Calculated properties

crystal; space group; case; method; remark; result
ScAlAs₂; #166; -; LDA; -; DOS near E_F (about ±0.4 eV) 0.227 states/eV per atom
Cu₂SSe; #156; neutral Se vacancy (VSe) (site 1 of 3), periodic cell with 36 atoms; LDA; -; DOS near E_F (about ±0.4 eV) 0.420 states/eV per atom
Hf₆CN₅; #12; -; WC; -; DOS near E_F (about ±0.4 eV) 0.257 states/eV per atom
Si₂CGe; #160; neutral C-on-Ge antisite (CGe), periodic cell with 28 atoms; r2SCAN; -; DOS near E_F (about ±0.4 eV) 0.125 states/eV per atom
ScAg₂; #139; Hf at the Sc position (HfSc), doped with 20% hafnium; LDA; -; DOS near E_F (about ±0.4 eV) 0.433 states/eV per atom
delta-WN; -; Mo at the W position (MoW), doped with 25% molybdenum; LDA; -; DOS near E_F (about ±0.4 eV) 0.502 states/eV per atom
fluorite-type Al₂Cu; #225; Ge at the Al position (GeAl), doped with 6.25% germanium; r2SCAN; -; DOS near E_F (about ±0.4 eV) 0.262 states/eV per atom
TiMoS₂Te₂; #156; neutral Mo-on-Te antisite (MoTe) (next to 3 Mo), periodic cell with 24 atoms; LDA; doubtful; DOS near E_F (about ±0.4 eV) 0.643 states/eV per atom
V₃B₂; #127; Ta at the vanadium position (Ta_V) (6-fold site), sublattice concentration 1/18; r2SCAN; -; DOS near E_F (about ±0.4 eV) 0.368 states/eV per atom
Sn₂Si₃CGe₄; #44; Al at the Si position (AlSi) (site 3 of 3), sublattice concentration 1/9; PBE; -; DOS near E_F (about ±0.4 eV) 0.170 states/eV per atom
Fe₂B; #140; neutral Fe-on-B antisite (FeB), periodic cell with 24 atoms; r2SCAN; -; "DOS near E_F (about ±0.4 eV) 0.578 states/eV per atom; spin polarisation of the electronic states near the Fermi level -16.29 %; net μ_spin per cell 36.46 μB; maximum local spin moment 2.276 μB"
TiP; Fm-3m; neutral Ti vacancy, 32-atom cell; r2SCAN; -; DOS near E_F (about ±0.4 eV) 0.573 states/eV per atom
Mg₂PtSi; #194; -; SCAN; -; DOS near E_F (about ±0.4 eV) 0.216 states/eV per atom
HfTa₄C₅; #71; neutral Ta vacancy (VTa) (site 1 of 2), periodic cell with 30 atoms; PBE; -; DOS near E_F (about ±0.4 eV) 0.256 states/eV per atom
Hf3P2; Pnma; -; PBE; -; DOS near E_F (about ±0.4 eV) 0.434 states/eV per atom
ScZrGa2Ge2; Amm2; neutral Sc-on-Ge antisite (next to 4 Ga, 2 Ge, 4 Sc and 2 Zr), 36-atom cell; PBEsol; -; DOS near E_F (about ±0.4 eV) 0.470 states/eV per atom
In3La3TlGa2; P3; Pb substituting for Ga (next to 3 In and 6 La), 1 in 6; r2SCAN; -; DOS near E_F (about ±0.4 eV) 0.531 states/eV per atom
Cu3Au-type HfRh₃; -; Ta at the Hf position (TaHf), sublattice concentration 1/8; r2SCAN; -; DOS near E_F (about ±0.4 eV) 0.811 states/eV per atom
fcc Ca; #225; -; PBE; -; "DOS near E_F (about ±0.4 eV) 1.175 states/eV per atom; direction-averaged ω_p 4.225 eV; ρ_0λ averaged over transport directions 12.12 10⁻¹⁶ Ω m²"
PtPdNi₂SiGe₃; #6; -; PBEsol; -; "DOS near E_F (about ±0.4 eV) 0.340 states/eV per atom; mixing energy relative to PtPdNi₂Ge₄ and PtPdNi₂Si₄ in the Pm structure 7.486 meV atom⁻¹"
W₂MoCrC₄; #25; -; PBEsol; -; DOS near E_F (about ±0.4 eV) 0.236 states/eV per atom
LaPt₅; #191; -; PBEsol; -; DOS near E_F (about ±0.4 eV) 0.655 states/eV per atom
IrRh2Al3; C2/m; -; WC; doubtful; DOS near E_F (about ±0.4 eV) 0.284 states/eV per atom
TiZr₅N₆; #187; Nb at the Zr position (NbZr) (site 2 of 3), doped with 5% niobium; r2SCAN; -; DOS near E_F (about ±0.4 eV) 0.286 states/eV per atom